Q: What does optB88-vdW give for W2Al (space group I4/mcm)?
A: The min. optical phonon freq. at Γ (imag. as negative) is 89.24 cm-1.

Task: estimate the DFT-PBEsol result for Ag2ZnPbS2Te2 (space group Fmm2).
Answer: min. optical phonon freq. at Γ (imag. as negative) 32.69 cm-1

Task: estimate the BEEF-vdW result for Cs2 N2 S1 (space group R-3m).
Answer: min. optical phonon freq. at Γ (imag. as negative) 59.86 cm-1

Task: estimate the DFT-HSE06 result for CdZrZn2 (space group P4/mmm).
Answer: min. optical phonon freq. at Γ (imag. as negative) 86.52 cm-1

Q: What does DFT (LDA) give for Hf1 Zn1 Zr1 (space group I4mm)?
A: The min. optical phonon freq. at Γ (imag. as negative) is 131.7 cm-1.

Q: What does PET-MAD-S 1.6 (machine-learned potential) give for TiSi3C4 (space group P-4m2)?
A: The min. optical phonon freq. at Γ (imag. as negative) is 196.4 cm-1.

Task: estimate the DFT-PBEsol result for Al1 Si2 Zr2 (space group C2/c).
Answer: min. optical phonon freq. at Γ (imag. as negative) 131.2 cm-1, λ 0.371 and conduction-electron mean free path at 300 K 6.230 nm

Task: estimate the SevenNet-0 (machine-learned potential) result for Ca2 Nb2 O7 (space group Cmc21).
Answer: min. optical phonon freq. at Γ (imag. as negative) 53.61 cm-1

Q: What does PET-MAD-S 1.6 (machine-learned potential) give for Ag2 Se2 Sr1 (space group P-3m1)?
A: The min. optical phonon freq. at Γ (imag. as negative) is 53.26 cm-1.

Task: estimate the DFT-r2SCAN result for Cd3 S1 Te3 Zn1 (space group Pmm2) (uniaxial strain ∥ [001]: +1%).
Answer: min. optical phonon freq. at Γ (imag. as negative) 31.26 cm-1

Task: estimate the DFT-PBEsol result for C1 In1 Lu1 Ti2 (space group P4/mmm).
Answer: min. optical phonon freq. at Γ (imag. as negative) 101.6 cm-1

Q: What does rVV10 give for Pt3 S1 Se5 (space group P3m1)?
A: The min. optical phonon freq. at Γ (imag. as negative) is 28.65 cm-1.

Task: estimate the SevenNet-0 (machine-learned potential) result for Mo1 Nb2 Ta1 (space group Fm-3m).
Answer: min. optical phonon freq. at Γ (imag. as negative) 75.04 cm-1

Q: What does DFT-PBEsol give for Os1 P4 Si4 (space group P1) (uniaxial strain ∥ [010]: +1.5%)?
A: The min. optical phonon freq. at Γ (imag. as negative) is 175.7 cm-1, the mean electronic dielectric constant ε∞ is 15.18 and the polarization-averaged long-wavelength refractive index is 3.896.

Task: estimate the r2SCAN+D3(BJ) result for C2 F6 O3 (space group P-1).
Answer: min. optical phonon freq. at Γ (imag. as negative) 30.66 cm-1

Q: What does DFT-r2SCAN give for Ga2 In1 Sb3 (space group Pmm2)?
A: The min. optical phonon freq. at Γ (imag. as negative) is 38.33 cm-1, the orientation-averaged phonon thermal conductivity at 300 K is 13.76 W/(m·K) and the mean κ_lat of the monoisotopic crystal at T = 300 K is 13.89 W/(m·K).

Q: What does DFT-PBEsol give for MnGe (space group P213)?
A: The min. optical phonon freq. at Γ (imag. as negative) is 134.2 cm-1.

Task: estimate the DFT-r2SCAN result for Na2 Pb2 S3 (space group C2/m).
Answer: min. optical phonon freq. at Γ (imag. as negative) 29.68 cm-1

Task: estimate the DFT-r2SCAN result for C1 Si2 Sn1 (space group Fmm2) ((010) plane strained biaxially by -3%).
Answer: min. optical phonon freq. at Γ (imag. as negative) 149.3 cm-1

Q: What does r2SCAN+D4 give for Cs2LiTlCl6 (space group Fm-3m)?
A: The min. optical phonon freq. at Γ (imag. as negative) is 51.33 cm-1, the mean electronic dielectric constant ε∞ is 3.219, the polarization-averaged long-wavelength refractive index is 1.794 and the birefringence Δn (ne − no) is 0.000.

Task: estimate the DFT-r2SCAN result for beta-SrGeP2O8 (ε = +1% along [010], all other strain components zero).
Answer: min. optical phonon freq. at Γ (imag. as negative) 54.53 cm-1, mean electronic dielectric constant ε∞ 2.803 and polarization-averaged long-wavelength refractive index 1.674

Task: estimate the DFT-HSE06 result for Ba2 F1 In1 O3 (space group P4/nmm).
Answer: min. optical phonon freq. at Γ (imag. as negative) 41.70 cm-1

Task: estimate the DFT-PBEsol result for Cr4 Ta1 Ti1 (space group F-43m) ((110) plane strained biaxially by -2%).
Answer: min. optical phonon freq. at Γ (imag. as negative) 175.4 cm-1

Q: What does DFT-HSE06 give for Ga2AlP2As (space group P-3m1) (at 1.5 GPa)?
A: The min. optical phonon freq. at Γ (imag. as negative) is 70.30 cm-1.